Computed values

| crystal | case | functional | remark | result |
|---|---|---|---|---|
| (2×1)-reconstructed Si(100) carrying one F on every dimer atom | etch step (*Si)2(*SiF)GeF + HF(g) → (*Si)2GeF2 + *SiHF (HF breaking the Ge-Si dimer bond; Ge in place of the reacting Si atom), 1.18 nm² slab cell | transition-state theory on RPBE//r2SCAN+rVV10 | r2SCAN+rVV10 missed its lab check on barriers | lg(r/s⁻¹) per free surface site at 25 °C, starting from the gas at a pressure of 1 Torr -21.6; lg(r/s⁻¹) per free surface site at 250 °C, starting from the gas at a pressure of 1 Torr -11.0; lg(r/s⁻¹) per free surface site at 600 °C, starting from the gas at a pressure of 1 Torr -5.2 |
| hydroxylated α-cristobalite SiO2(101) with 4.9 single silanols per nm² | reaction O-Si(nPr)(OMe)2* + H2O → O-Si(OH)(OMe)2* + C3H8 (co-reactant's ligand exchange; following O-H* + Si(nPr)(OMe)3 → O-Si(nPr)(OMe)2* + MeOH; the grafted Si is bonded to one O of the surface), in-plane supercell area 1.63 nm² | transition-state theory on ωB97M-V//r2SCAN+rVV10 | r2SCAN+rVV10 missed its lab check on barriers; a higher saddle may lie on the way | log rate (base 10, s⁻¹ per free site) with the gas at 1 Torr as the initial state, at 100 °C -23.4; log rate (base 10, s⁻¹ per free site) with the gas at 1 Torr as the initial state, at 200 °C -18.1; log rate (base 10, s⁻¹ per free site) with the gas at 1 Torr as the initial state, at 300 °C -14.5; log rate (base 10, s⁻¹ per free site) with the gas at 1 Torr as the initial state, at 400 °C -12.1; log10 k (s⁻¹) for barrier crossing from the adsorbed state, 100 °C -19.4; log10 k (s⁻¹) for barrier crossing from the adsorbed state, 200 °C -12.7 |
| Si0.5Ge0.5(100)-(2×1) slab with every dimer atom bonded to a single F | etch step (*Ge)2SiF2 + HF(g) → (*Ge)SiF3 + *GeH (HF breaking the Si-Ge back bond; once the site has reacted with 1 F2), initial Si site coordination: 2 F at 1.58/1.59 Å + 2 Ge at 2.37/2.37 Å, A_cell = 1.22 nm² | transition-state theory on HSE06-D3(BJ)//r2SCAN+rVV10 with a CCSD(T) cluster correction | r2SCAN+rVV10 missed its lab check on barriers; one random arrangement of the alloy | lg(r/s⁻¹) per free surface site at 25 °C, starting from the gas at a pressure of 1 Torr -18.2; lg(r/s⁻¹) per free surface site at 250 °C, starting from the gas at a pressure of 1 Torr -9.4; lg(r/s⁻¹) per free surface site at 600 °C, starting from the gas at a pressure of 1 Torr -4.6; log10 k (k in s⁻¹) at 25 °C, starting from the adsorbed state -14.4; log10 k (k in s⁻¹) at 250 °C, starting from the adsorbed state -3.1; log10 k (k in s⁻¹) at 600 °C, starting from the adsorbed state 3.0 |
| Ge(111) with one Cl bonded to every outermost Ge atom | etch step (*Ge)3GeCl + HCl(g) → (*Ge)2GeCl2 + *GeH (HCl breaking the Ge-Ge back bond), 1.25 nm² slab cell | transition-state theory on RPBE//r2SCAN+rVV10 | r2SCAN+rVV10 missed its lab check on barriers | lg(r/s⁻¹) per free surface site at 25 °C, starting from the gas at a pressure of 1 Torr -50.7; lg(r/s⁻¹) per free surface site at 250 °C, starting from the gas at a pressure of 1 Torr -27.9; lg(r/s⁻¹) per free surface site at 600 °C, starting from the gas at a pressure of 1 Torr -15.6 |